When 4H-SiC:V (P63mc, [V] = 3.0×10²¹ cm⁻³, 6.25% of Si sites) (periodic array of neutral dopants, site beside 4 C (quasi-cubic), at the undoped r2SCAN lattice, site symmetry 3m) is calculated with DFT-r2SCAN (remark: not checked against measurements), the mean nearest-neighbor distance of V is 1.955 Å, the shortest nearest-neighbor distance of V is 1.946 Å, the longest nearest-neighbor distance of V is 1.983 Å, the displacement of V from the lattice site is 0.03 Å, the magnetic moment per dopant is 1 μB and the mean nearest-neighbor distance of the replaced atom in the undoped host is 1.885 Å.